Computed values

A two-dimensional (2D) nanosheet of TiSnSSe3 in Cm (2-layer-thick film) was studied in optB86b-vdW, where its density of states within about 0.2 eV of the Fermi energy equals 0.217 states/eV per atom.
Within DFT-PBE, TiVO4(100) in I-4m2 (t_film = 3.7 Å) is found to have a density of states within about 0.2 eV of the Fermi energy of 0.533 states/eV per atom, a spin polarisation of the electronic states near the Fermi level of 74.87 % and a largest single-site spin moment (m_max) of 0.578 Bohr magnetons.
Within DFT-r2SCAN, WHfO4(010) in Pmmm (t_film = 10.3 Å) is found to have a density of states within about 0.2 eV of the Fermi energy of 0.326 states/eV per atom.
Within PBE+D3, AuCd in P-6m2 is found to have a density of states within about 0.2 eV of the Fermi energy of 0.324 states/eV per atom and an average Fermi velocity of 11.25 10⁵ m/s.
Within DFT-r2SCAN, LaSbTe(100) in P4/nmm (t_film = 6.5 Å) (remark: doubtful) is found to have a density of states within about 0.2 eV of the Fermi energy of 0.715 states/eV per atom.
Within DFT-PBEsol, TaW(010) in Cmm2 (t_film = 4.6 Å) is found to have a density of states within about 0.2 eV of the Fermi energy of 1.256 states/eV per atom.
MnFe in P4/mmm was studied in DFT-PBE (remark: doubtful), where its density of states within about 0.2 eV of the Fermi energy equals 1.486 states/eV per atom and its average Fermi velocity equals 3.259 10⁵ m/s.
η-AuSn4(001) in Ccce (t_film = 9.8 Å) was studied in optB88-vdW, where its density of states within about 0.2 eV of the Fermi energy equals 0.494 states/eV per atom.
L10 iron palladium(110) (t_film = 7.7 Å) was studied in DFT-PBE, where its density of states within about 0.2 eV of the Fermi energy equals 0.965 states/eV per atom, its spin polarisation of the electronic states near the Fermi level equals -71.71 % and its largest single-site spin moment (m_max) equals 3.147 Bohr magnetons.
α-molybdenum disilicide(001) in I4/mmm (t_film = 3.9 Å) was studied in WC+SOC, where its density of states within about 0.2 eV of the Fermi energy equals 1.133 states/eV per atom.
Within DFT-PBEsol, a (110) film of Fe3Al (about 8 Å thick) is found to have a density of states within about 0.2 eV of the Fermi energy of 1.016 states/eV per atom, a spin polarisation of the electronic states near the Fermi level of -47.26 % and a largest single-site spin moment (m_max) of 2.501 Bohr magnetons.
Within DFT-PBEsol, Fe2CoNi in Cmcm is found to have a density of states within about 0.2 eV of the Fermi energy of 0.904 states/eV per atom, a spin polarisation of the electronic states near the Fermi level of -64.99 % and a largest single-site spin moment (m_max) of 2.728 Bohr magnetons.
Within vdW-DF-cx, Pd3Ni(001) in C2/c (t_film = 4.4 Å) is found to have a density of states within about 0.2 eV of the Fermi energy of 1.693 states/eV per atom, a spin polarisation of the electronic states near the Fermi level of -66.71 % and a largest single-site spin moment (m_max) of 0.998 Bohr magnetons.
fcc cobalt(110) (t_film = 5.0 Å) was studied in DFT-PBEsol, where its density of states within about 0.2 eV of the Fermi energy equals 1.232 states/eV per atom, its spin polarisation of the electronic states near the Fermi level equals -71.58 % and its largest single-site spin moment (m_max) equals 1.882 Bohr magnetons.
Within DFT-PBEsol, Heusler MnNi2Sb(110) (t_film = 6.3 Å) is found to have a density of states within about 0.2 eV of the Fermi energy of 0.711 states/eV per atom, a spin polarisation of the electronic states near the Fermi level of -15.39 % and a largest single-site spin moment (m_max) of 3.775 Bohr magnetons.
Within DFT-PBE, a (11-20) film of PdAu (about 7 Å thick ({110} on the underlying cubic axes)) (remark: doubtful) is found to have a density of states within about 0.2 eV of the Fermi energy of 0.768 states/eV per atom.
ZrGa3(100) in I4/mmm (t_film = 7.7 Å) was studied in DFT-PBEsol, where its density of states within about 0.2 eV of the Fermi energy equals 0.667 states/eV per atom.
orthorhombic iridium monosilicide(001) (t_film = 9.4 Å) was studied in DFT-PBE, where its density of states within about 0.2 eV of the Fermi energy equals 0.515 states/eV per atom.
Within DFT-PBE, the (11-20) surface of PtSeTe in P3m1 (9.8 Å film) (remark: doubtful) is found to have a density of states within about 0.2 eV of the Fermi energy of 0.372 states/eV per atom.
Within DFT-PBE, K3PtO2(100) in P4_2/mnm (t_film = 12.5 Å) is found to have a density of states within about 0.2 eV of the Fermi energy of 1.470 states/eV per atom.
Within DFT-PBE, ZrWC2(11-20) in P-6m2 (t_film = 4.6 Å) is found to have a density of states within about 0.2 eV of the Fermi energy of 0.812 states/eV per atom.
Within DFT-PBE, FeNiZnSn in P4mm is found to have a density of states within about 0.2 eV of the Fermi energy of 0.784 states/eV per atom, an average Fermi velocity of 2.934 10⁵ m/s, a spin polarisation of the electronic states near the Fermi level of -50.88 % and a largest single-site spin moment (m_max) of 2.431 Bohr magnetons.
Within DFT-PBE, TiNbRu2(110) in P4/mmm (t_film = 8.6 Å) (remark: doubtful) is found to have a density of states within about 0.2 eV of the Fermi energy of 0.768 states/eV per atom.
Within WC, the (001) surface of HfTa2Ge2Si4 in C222 (13.4 Å film) is found to have a density of states within about 0.2 eV of the Fermi energy of 0.474 states/eV per atom.